Calculated properties

Within harmonic transition-state theory on r²SCAN+rVV10//rev-vdW-DF2, the surface reaction Ni(CO)3_ads → Ni(CO)2_ads + CO_ads on Ni2Al3(10-11), Al termination (remark: the same calculation in rev-vdW-DF2 missed its lab check on barriers) is found to have a log10 of the reverse reaction rate per site in s⁻¹ at unit coverages and 300 °C of 2.8.
Vacancy-mediated Ta diffusion in NbAl3 (I4/mmm) (on Al's site, paired with a vacancy of Al) was studied in DFT (r2SCAN) (remark: not checked against measurements; an upper bound; activation energies built on it missed their lab check), where its migration barrier within the (001) plane equals 1.42 eV, its upper bound on the 3D migration barrier equals 1.91 eV and its peak energy of the highest impurity–vacancy exchange step, measured from the most strongly bound impurity–vacancy pair equals 1.16 eV.
decomposition of adsorbed Hf(CH3O)(CH3) to adsorbed Hf(CH3O) and adsorbed CH3 on Hf/N-terminated HfN(100) was studied in harmonic transition-state theory on RPBE//rev-vdW-DF2, where its lg(k_fwd/s⁻¹) at 200 °C equals -3.0, its lg(k_fwd/s⁻¹) at 300 °C equals -0.2, its lg(k_fwd/s⁻¹) at 400 °C equals 1.8 and its log10 of the reverse reaction rate per site in s⁻¹ at unit coverages and 300 °C equals 5.8.
An O atom (bonded to 1 In and 2 Ga; 2.74 Å from the defect) (the lower in coupling of 2 such) at interstitial H (charge -1; as H on metal; nearest metals In at 1.9 Å, In at 2.0 Å, Ga at 3.0 Å, Ga at 3.2 Å and In at 3.4 Å) in amorphous mixed oxide of indium, gallium and zinc in the atomic proportions 2:3:1 was studied in LAK on r²SCAN geometries (remark: such values missed their lab check; a learned potential made the glass; the structure isn't a minimum in HSE06; usually not the lowest form at this charge), where its electric quadrupole coupling constant C_Q of the O-17 nucleus equals 3.59 MHz.
Within DFT (r2SCAN), a N_O center in C-type Y2O3 (net spin 2 μB at charge +3 and 1 μB at charge +2) (remark: it has rearranged away from the named sites; one charge is never the lowest (negative U); from an extrapolated curve; such barriers missed their lab check, and real ones can be far lower) is found to have a Marcus barrier for electron capture in charge state +3 of 2.16 eV.
Within r²SCAN+rVV10, Sn_3 adsorbed on pristine CoSi2(111) with an outermost Si-Co-Si trilayer (lowest form found, unreacted with the surface) (remark: this method missed its lab check) is found to have an E_b = [n E_adatom/slab − E_cluster/slab − (n − 1) E_slab]/n of -0.53 eV, a binding energy of one atom to the rest of the adsorbed cluster, relative to an isolated adatom (positive if bound) of -0.35 eV and an energy released per atom on forming the adsorbed cluster from free gas-phase atoms (positive if exothermic) of 4.09 eV.
an O vacancy with 2 La in place of 2 Hf beside it near the interface of orthorhombic HfO2(100) on amorphous SiO2 (0.3 Å into the orthorhombic HfO2 from interface 1) was studied in DFT (r2SCAN) (remark: one site in one model; a metastable level in HSE06; the same calculation in HSE06 missed its lab check), where its (+1/0) charge transition level above the VBM of orthorhombic HfO2 equals 0.44 eV, its (0/-1) charge transition level above the VBM of orthorhombic HfO2 equals 3.97 eV and its (-1/-2) charge transition level above the VBM of orthorhombic HfO2 equals 3.99 eV.
A Si atom (bonded to 3 H and N) of intact adsorbed trisilylamine on hydroxyl-covered wurtzite-type ZnO(0001) bearing 5.6 bridge-bonded OH groups per square nanometer (coverage 0.92 per nm²) was studied in r²SCAN ΔSCF on r²SCAN+rVV10 geometries (remark: its lab check passed, but had no case like this; the slab has an unscreened polarization field; the slab's own field lowers the top's lines by roughly 0.2 eV against the substrate's; at best metastable, as a reacted form is lower; a bond of the surface opens), where its E_B(Si 2p3/2) (adsorbate-free surface E_vac = 0, calibrated to one experimental line) equals 104.20 eV.
Cd on Ga's site next to Mg on Ga's site in wurtzite GaN (P63mc) (charge 0, spin 1, about Cs symmetry, nucleus: Ga with 4 N at 1.90 to 1.95 Å, 3.98 Å from the atom with the most spin, mean of 2 alike) was studied in PBEsol on HSE06 geometries, where its ⁶⁹Ga nuclear quadrupole coupling eQV_zz/h equals 12.3 MHz and its Voronoi spin population of the atom equals 0.000 electrons.
The reaction (O)2BCl* + H2O → (O)2B(OH)* + HCl (co-reactant's ligand exchange; following O-H* + BCl3 → O-BCl2* + HCl and then O-H* + O-BCl2* → (O)2BCl* + HCl; the grafted B is bonded to two O of the surface) on a-SiO2 slab with a surface OH concentration of 4.1 per nm² (1.45 nm² cell) was studied in transition-state theory on HSE06-D3(BJ)//r²SCAN+rVV10 with a ωB97M-V cluster correction (remark: r2SCAN+rVV10 missed its lab check on barriers; one patch of a glass that a learned potential made), where its log10 of the reaction rate per free site (s⁻¹) from the gas phase at 1 Torr and 100 °C equals -1.0, its log10 of the reaction rate per free site (s⁻¹) from the gas phase at 1 Torr and 200 °C equals -0.7, its log10 of the reaction rate per free site (s⁻¹) from the gas phase at 1 Torr and 300 °C equals -0.5, its log10 of the reaction rate per free site (s⁻¹) from the gas phase at 1 Torr and 400 °C equals -0.4, its log10 of the first-order rate constant in s⁻¹ for barrier crossing from the adsorbed state at 100 °C equals 6.4 and its log10 of the first-order rate constant in s⁻¹ for barrier crossing from the adsorbed state at 200 °C equals 7.6.
The ligand transfer F* + AlCl(CH3)2 → Cl* + AlF(CH3)2, which hands Cl to a top Hf atom (originally bonded to 6 F) on HfF4(-111) (1.78 nm² cell) was studied in HSE06-D3(BJ)//r²SCAN+rVV10 (remark: r2SCAN+rVV10 missed its lab check on barriers; a higher saddle may lie on the way; a lower path may exist), where its activation energy E_a, referenced to the adsorbed state equals 0.20 eV, its energy of the transition state relative to the isolated reactants equals -1.44 eV and its activation energy of the reverse reaction, measured from the adsorbed products equals 0.14 eV.
the aqueous cleavage of the Ge-Ge bond of Ge(OGeH3)(GeH3)2-GeH3 (a cluster model of germanium under its native oxide) by water (3 further explicit waters, in pure water, an alternative to the lowest path found, direct path with no adduct) was studied in ωB97M-V/C-PCM//B3LYP-D4 (remark: this method missed its lab check; ωB97M-V's barriers for Ge and SiGe are far above those from measured etch rates), where its Gibbs free energy of activation ΔG‡ at 25 °C for the greatest climb from the reactants or any previously reached minimum equals 164.9 kJ mol⁻¹.
Within harmonic transition-state theory on r²SCAN+rVV10//rev-vdW-DF2, the reaction SiBr* → Br* + Si* on Mo(111) (remark: the same calculation in rev-vdW-DF2 missed its lab check on barriers; no saddle, as the path falls straight to the products; a reactant or product has no intact minimum) is found to have a log10 of the reverse reaction rate per site in s⁻¹ at unit coverages and 300 °C of -2.2.
Within r²SCAN+rVV10, the reaction Si-H* + Ta(NtBu)(NEt2)3 → Si-Ta(NtBu)(NEt2)2* + HNEt2 (ligand exchange on a hydrogen-ended surface) on hydrogen-passivated Si(100)-2×1 surface with one H bonded to each dimer Si atom (1.18 nm² cell) (remark: not checked against measurements) is found to have an overall kinetic barrier (largest E_later − E_earlier over all pairs of states, counting desorption) of 0.92 eV.
Vacancy-mediated Mn diffusion in OsAl (Pm-3m) (on Os's site, paired with a vacancy of Os, rich limits set by the pure elements or spontaneous vacancies, ignoring other compounds) was studied in optB86b-vdW on r²SCAN geometries (remark: the same calculation in r2SCAN missed its lab check; an upper bound; diffusion in real samples may be far faster), where its activation energy for diffusion including vacancy formation in the osmium-rich limit equals 4.11 eV and its activation energy for diffusion including vacancy formation in the aluminum-rich limit equals 3.37 eV.
a single Br atom inserted into amorphous Ru50Ta50 (in one cell, at the highest saddle of the easiest endless path, with nearby atoms Ru 2.43, Ta 2.49, Ta 2.50, Ru 2.53, Ta 2.62, Ru 2.70, Ru 2.76 Å away, without zero-point energy) was studied in RPBE on rescaled r²SCAN geometries (remark: not checked against measurements; a most stable site has a host atom moved to another place, and a lower one may have been missed; for H in metallic glasses such barriers are mostly above the measured ones; a learned potential made the glass), where its energy barrier to diffusion E_diff equals 2.17 eV.
the silylation channel of the gas-phase RhCl3 + Si2Cl6 reaction leading to Rh(SiCl3)Cl2 + SiCl4 was studied in PBE0-D3(BJ)//ωB97X-D3(BJ) (remark: not checked against measurements; a ground state's spin is unsure), where its Δ_rH(298 K) equals -166.9 kJ mol⁻¹.
An O atom (bonded to 3 In at 2.03 to 2.12 Å) in amorphous In-Ga-Zn oxide (In:Ga:Zn = 3:2:1) (defect-free, quenched sample 6) was studied in LAK on r²SCAN geometries (remark: such values missed their lab check; a learned potential made the glass; the sign means little, as η is near 1), where its electric quadrupole coupling constant C_Q of the O-17 nucleus equals -4.48 MHz.
A Pd_Ti center in rutile TiO2 (P4_2/mnm) (net spin 2 μB at charge +2 and 1 μB at charge +1) was studied in HISS (remark: the same atoms are lower as another defect; depends on the cell's size; such values missed their lab check), where its photon energy of vertical emission on electron capture at charge +2, if radiative equals 2.17 eV.
pyridine adsorbed on bare IrO2(110) (coverage 0.83 per nm², intact) was studied in r²SCAN+rVV10 (remark: the thin slab distorts), where its shortest bond from adsorbate N to surface Ir equals 2.06 Å and its maximum adsorption-induced C–N bond length change equals 0.014 Å.
Within r²SCAN-D4/SMD//B3LYP-D4, the rupture of the Ti–O linkage of TiF3–OSi(OH)3 (a molecular model of titanium silicate) on reaction with H3PO4 in water (3 further explicit waters, etchant at 1 mol/L, a path on which the metal first binds the new group) (remark: this method missed its lab check; includes the metal's uptake of water; the metal may hold too few waters; forms with a further bridge, which can be much lower, were left out) is found to have a Gibbs free energy change from the separated reactants to the product complex at 25 °C of -48.4 kJ mol⁻¹.
Within HISS + transition-state theory with a kT/h prefactor, a Si dangling bond with three O back bonds near the interface of SiO2 on 4H-SiC{0001} polar faces (4.6 Å into the amorphous SiO2 from interface 1, the Si face, (0001), of 4H-SiC against SiO2, total charge 0, reaction: Si-H + H2S → Si-SH + H2) (remark: one path at one site in one model; an end point may not be fully relaxed; the path dips below its end; the products have a lower arrangement; not checked against measurements) is found to have a log10(k_reverse [s⁻¹]) at 125 °C, incl. ZPE of -17.8 and a log10(k_reverse [s⁻¹]) at 400 °C, incl. ZPE of -5.0.
Within HSE06 ΔSCF on r²SCAN geometries, the nearest metal to an H on metal at an O vacancy holding one H (charge -1; with two electrons trapped on metals) in amorphous In-Zn-O with In:Zn = 1:3 (remark: not checked against measurements; a learned potential made the glass; without the cell's charged background, about 0.2 eV higher per unit of positive charge; most sites may ionize in a larger cell; some sites aren't minima in HSE06; some sites include a lasting rearrangement of the glass; most sites are probably less stable than at charge +1) is found to have a Zn 2p BE shift vs. the defect-free film's Zn mean (average of 23 Zn sites) of 0.04 eV, a lowest Zn 2p chemical shift from the mean zinc binding energy in the defect-free film (23 sites where the atom is zinc) of -0.38 eV and a Zn 2p core-level shift (CLS) from the mean Zn 2p BE of the defect-free film, maximum across the 23 sites that are Zn of 0.62 eV.
Within optB88-vdW//rev-vdW-DF2, Cl loss from SiCl2* to give SiCl* and Cl* on the Si-terminated (110) facet of Mo3Si already carrying 14.8 F adatoms per nm² (1.35 nm² cell) (remark: the same calculation in rev-vdW-DF2 missed its lab check on clean surfaces' barriers; the layer has a lower arrangement that the search missed; the barrier may be too high, as the path starts above the reactants' lowest state; the surface itself rearranges; counts from the reactant's rearranged layer; the top may be too high, as its layer is in a higher form than the reactant's; may include a further rebuilding of the surface; any barrier to entering the layer is left out; only an estimate, as no saddle converged) is found to have a transition-state energy relative to the gas-phase reactant of -0.32 eV.